Calculated properties

tetragonal Cd2Se2TeZn (I-4m2) / PBEsol / C13 44.33 GPa / C33 65.15 GPa / C44 22.24 GPa / Poisson's ratio (Voigt–Reuss–Hill average) 0.350 / isotropic aggregate VP 3.605 km s⁻¹ / transverse sound velocity vt of the polycrystalline aggregate 1.732 km s⁻¹
LaLuAg2Cu2Zn6 (Imm2), +1.6% biaxial strain in the (010) plane / r2SCAN+SOC / density of states within about 0.4 eV of the Fermi energy 0.465 states/eV per atom
orthorhombic C4NbTa2Ti (Pmm2) / PBEsol / Debye temperature from elastic constants 681.7 K
CsLi2TeI (I4mm) / HSE06+BSE / ground-state direct-exciton binding energy 0.514 eV / EX (lowest bright state) 3.179 eV / refractive index n at 589 nm with electron-hole interaction 2.253